First-principles data

Within RPBE on r²SCAN geometries, dissolved Pt in RhAl [Pm-3m] (rich limits set by the pure elements or spontaneous vacancies, ignoring other compounds) (remark: the same calculation in r2SCAN missed its lab check; this route is in doubt) is found to have an equilibrium activation energy Q for diffusion via Rh vacancies in the Rh-rich limit, measured from its lowest-energy site of 4.71 eV, an equilibrium activation energy for diffusion by the Al vacancy mechanism, relative to its most stable site (Rh-rich limit) of 2.42 eV, an equilibrium activation energy for diffusion by the Rh vacancy mechanism, relative to its most stable site (Al-rich limit) of 3.01 eV and an equilibrium activation energy Q for diffusion via Al vacancies in the Al-rich limit, measured from its lowest-energy site of 7.06 eV. The bound S–vacancy pair, with the vacancy on the N site, in TaN [P-62m] was studied in PBEsol on rescaled r²SCAN geometries (remark: not checked against measurements; the small cell strains the interstitial, raising its energy), where its log10 of the vacancy concentration per host atom required to trap 50% of the S at 100 °C equals -51.2, its log10 of the vacancy concentration per host atom required to trap 50% of the S at 400 °C equals -28.2 and its log10 of the vacancy concentration per host atom required to trap 50% of the S at 800 °C equals -17.5. Within HSE, the Se-O pair (Se_As–O_As) in zinc-blende GaAs (charge +1, spin 1/2, about Cs symmetry, nucleus: As with 4 Ga at 2.43 to 2.46 Å, 6.32 Å from the atom with the most spin) (remark: this charge is never the stable one; the isotropic part lacks core polarization; in a test radical the isotropic part was over 25% off the all-electron value) is found to have an isotropic part of the ⁷⁵As hyperfine interaction of 17.4 MHz and an axial hyperfine interaction parameter b for ⁷⁵As (where A∥ = a + 2b) of 4.63 MHz. Within optB86b-vdW on r²SCAN geometries, Fe solute in Al3Ru2 [I4/mmm] (rich limits set by the pure elements or spontaneous vacancies, ignoring other compounds) (remark: the same calculation in r2SCAN missed its lab check; this route is in doubt) is found to have an equilibrium activation energy Q for diffusion via Ru vacancies in the Ru-rich limit, measured from its lowest-energy site of 6.00 eV, an equilibrium activation energy for diffusion by the Al vacancy mechanism, relative to its most stable site (Ru-rich limit) of 2.53 eV, an equilibrium activation energy for diffusion by the Ru vacancy mechanism, relative to its most stable site (Al-rich limit) of 3.53 eV and an equilibrium activation energy Q for diffusion via Al vacancies in the Al-rich limit, measured from its lowest-energy site of 5.63 eV. a lone Sn adatom on stepped Pd(111) at the B step (triangular microfacet) was studied in transition-state theory on PBEsol (remark: the same calculation in r2SCAN+rVV10 missed its lab check on barriers; the program warned about an electronic state; the prefactor is assumed, and may be tenfold off), where its k_ex,down per path (T = 25 °C) equals 2e+08 s⁻¹, its k_ex,down per path (T = 100 °C) equals 1.2e+09 s⁻¹, its k_ex,down per path (T = 250 °C) equals 9.8e+09 s⁻¹ and its k_ex,down per path (T = 400 °C) equals 3.1e+10 s⁻¹. Within HSE, Ir on Dy's site in cubic Dy2O3 (on the 8a site with 6 O neighbours at a mean 2.28 Å) (remark: this charge state isn't settled) is found to have a distance between Ir and its nearest neighbor O in the +3 charge state of 1.94 Å, an off-center displacement of Ir (charge state +3) of 0.00 Å, a distance between Ir and its nearest neighbor O in the +2 charge state of 1.98 Å, an off-center displacement of Ir (charge state +2) of 0.00 Å, a distance between Ir and its nearest neighbor O in the +1 charge state of 2.03 Å and an off-center displacement of Ir (charge state +1) of 0.00 Å. An O atom (bonded to 3 Ga; 2.79 Å from the defect) (the higher in shift of 2 such) at an O vacancy holding one H (charge +1; as H on metal; the missing O was bonded to 3 Ga; nearest metals Ga at 1.9 Å, Ga at 2.2 Å, Ga at 2.2 Å, Ga at 3.2 Å and Ga at 3.4 Å) in Ga2O3 in the amorphous state was studied in r²SCAN (remark: not checked against measurements; a learned potential made the glass; without the cell's charged background, about 0.2 eV higher per unit of positive charge; with the core hole its sign may differ), where its initial-state oxygen 1s core-electron binding energy minus its mean value in the film without defects equals 0.35 eV and its O 1s binding energy shift without final-state effects, relative to the same atom in the absence of the defect equals -0.12 eV. The reaction GeH2(g) + Cl* → GeH2Cl* (insertion in a surface bond) at a surface Sn atom next to Ge on chlorine-terminated Ge(001)-2×1 surface (2.56 nm² cell) was studied in r²SCAN+rVV10, where its ΔZPE_ads before reaction equals 0.13 eV and its ΔE_ZPE of the product state, referenced to the separated reactants equals 0.15 eV.